DFT results

Task: estimate the hybrid DFT (HSE06) result for a (001) surface slab of Y₃Ag₈ (around 11 Å thick, {210} surface in the parent cubic setting, substitutional Cu on the outermost Ag sites).
Answer: computed bandgap 0.0 eV

Q: What does DFT (r2SCAN) give for the (10-10) surface of Ca3Mg3In2Ga (space group P-62m) (13.7 Å film)?
A: The γ_surf is 0.9 J m⁻².

Task: estimate the SevenNet-0 (machine-learned potential) result for Sr₂CaLaNi₈ (space group R3m, no. 160).
Answer: bulk modulus 89 GPa

Q: What does hybrid DFT (HSE06) give for Li₂CuPS₄ (space group Aem2, no. 39)?
A: The ρ is 2.619 g cm⁻³, the average nearest-neighbor distance is 2.177 angstrom, the a-axis lattice constant is 7.819 angstrom, the b is 7.767 angstrom, the lattice parameter c is 9.881 angstrom and the average distance between Li and its 4 nearest neighbours is 2.454 angstrom.

Q: What does DFT (PBEsol) give for Zr₄AsN₃ (space group Pm3̄m, no. 221)?
A: The mean atomic volume is 14 Å³/atom.

Q: What does DFT-LDA give for a WVO₄(100) slab (space group P4̄2₁m, no. 113) (film 9.4 angstroms in thickness)?
A: The near-Fermi-level density of states (DOS, window half-width ≈ 0.2 eV) is 0.385 states/eV per atom.

Q: What does hybrid DFT (HSE06) give for Mg₄IrPdGe₂ (space group P6̄m2, no. 187)?
A: The near-Fermi-level density of states (DOS, window half-width ≈ 0.4 eV) is 0.150 states/eV per atom, the G_Hill is 59.45 GPa, the Hill-averaged Young's modulus is 148.3 GPa, the elastic constant C11 is 217.7 GPa, the elastic constant C12 is 108.5 GPa and the elastic constant C13 is 30.55 GPa.

Task: estimate the DFT (r2SCAN) result for an Y₃Zn₂Si₄(010) slab (space group C2/m, no. 12) (film 8.1 angstroms in thickness).
Answer: average nearest-neighbor distance 2.576 angstrom, z_max − z_min of the slab's atomic positions 6.588 angstrom and closest atom–atom distance 2.339 angstrom

Task: estimate the DFT (r2SCAN) result for a Tc₂P₃(100) slab (space group C2/m, no. 12) (film 10.2 angstroms in thickness).
Answer: γ_surf 1.3 J m⁻²

Q: What does SG4 give for an Ag₃InGa₃(0001) slab (space group P6₃/mmc, no. 194) (film 11.9 angstroms in thickness)?
A: The computed bandgap is 0.0 eV.

Task: estimate the hybrid DFT (HSE06) result for a ZrTiMoPd(110) slab (space group F4̄3m, no. 216) (film 4.5 angstroms in thickness).
Answer: near-Fermi-level density of states (DOS, window half-width ≈ 0.2 eV) 0.588 states/eV per atom

Q: What does r²SCAN+SOC give for a Ba₂MgF₆(101̄0) slab (space group P3̄m1, no. 164) (film 14.9 angstroms in thickness)?
A: The ionization potential is 6.2 eV.

Q: What does DFT (PBEsol) give for Mo2Sb3 (space group C2/m)?
A: The formation enthalpy is 0.0 eV atom⁻¹.

Task: estimate the DFT (r2SCAN) result for the (10-10) surface of Ta2Mn3Si (space group P63/mmc) (4.2 Å film) (remark: doubtful).
Answer: electron work function 4.5 eV

Q: What does HSE06+D3(BJ) give for InAlSe3 (space group Cc)?
A: The computed largest eigenvalue gap in the neighborhood of the Fermi level is 2.052 eV and the computed highest occupied to lowest unoccupied eigenvalue gap is 2.052 eV.

Task: estimate the DFT (r2SCAN) result for the neutral point defect Cu_In in CaCuIn (space group P31m, no. 157) (cell size N_atoms = 27).
Answer: average outward movement of the atoms coordinating the defect site -0.059 angstrom and largest atomic shift in the host crystal 0.084 angstrom

Q: What does DFT (r2SCAN) give for GdBiO₃ (space group Cm, no. 8)?
A: The bulk modulus is 61 GPa.

Task: estimate the DFT (PBEsol) result for ScAgSe₂ (space group P3̄m1, no. 164).
Answer: elastic constant C44 19.20 GPa, Poisson's ratio νH in the Hill approximation 0.350, longitudinal wave speed cL in a polycrystal 4.203 km/s, polycrystalline transverse sound velocity 2.019 km/s and ΘD (elastic) 245.8 K

Task: estimate the HISS result for the (100) surface of Au3Ag8 (space group C2/m) (4.4 Å film) (remark: doubtful).
Answer: electron work function 4.4 eV

Q: What does r²SCAN+rVV10 give for a NiAgCu₃(112̄0) slab (space group R3m, no. 160) (film 7.8 angstroms in thickness)?
A: The computed bandgap is 0.0 eV.

Q: What does rev-vdW-DF2 give for a BaCuBSe₃(100) slab (space group C2/m, no. 12) (film 10.3 angstroms in thickness) (remark: doubtful: the cells may differ in a second way, such as a distortion that only some of them made, so their differences needn't come from the stated change)?
A: The ionization potential is 3.8 eV.

Task: estimate the DFT (PBEsol) result for W₃Cr (space group Fm3̄m, no. 225).
Answer: bulk modulus 308 GPa

Q: What does hybrid DFT (HSE06) give for the point defect Ga_Al in PdNi₄AlP (space group P4/mmm, no. 123) (1 of 4 replaced)?
A: The near-Fermi-level density of states (DOS, window half-width ≈ 0.4 eV) is 0.139 states/eV per atom.

Q: What does hybrid DFT (HSE06) give for the (11-20) surface of NiAuIn2 (space group P-3m1) (8.3 Å film)?
A: The near-Fermi-level density of states (DOS, window half-width ≈ 0.2 eV) is 0.314 states/eV per atom.

Q: What does DFT (r2SCAN) give for a sheet of CoTeI?
A: The E_vac − E_CBM is 4.2 eV.

Q: What does HISS give for a Ca₄Ag₂Ga(101̄1) slab (space group R3̄m, no. 166) (film 8.8 angstroms in thickness) (remark: doubtful: it includes the strain energy of another functional's geometry)?
A: The γ_surf is 0.6 J m⁻².

Q: What does DFT-LDA give for Sb substituting for P (site 2 of 4) in InGa3P3As (space group Cm) (1 in 12) (remark: doubtful: it includes the strain energy of another functional's geometry)?
A: The substitution energy E_sub is 0.8 eV.

Q: What does hybrid DFT (HSE06) give for the neutral point defect Nᵢ in ZrNb₂MoN₄ (space group P3m1, no. 156) (pure-element reservoirs, 32-atom supercell) (remark: doubtful: it includes the strain energy of another functional's geometry)?
A: The E_f is 3.2 eV.

Q: What does HSE06+D3 give for an isolated sheet of Bi₂S₂Se (space group R3̄m, no. 166) (1-layer-thick film)?
A: The ionization potential is 6.8 eV.

Task: estimate the DFT (PBEsol) result for the point defect Sb_Se in KNa₄CuO₂Se (space group P4/mmm, no. 123) (1 of 4 replaced).
Answer: total spin moment ms of the cell 0.999 μB and highest spin moment of any atom 0.231 μB

Task: estimate the HSE12 result for Cr₂WMoN₄ (space group P3m1, no. 156).
Answer: near-Fermi-level density of states (DOS, window half-width ≈ 0.4 eV) 0.276 states/eV per atom

Task: estimate the PET-MAD-S 1.6 (machine-learned potential) result for Sn5GeN8 (space group R-3m).
Answer: bulk modulus 188 GPa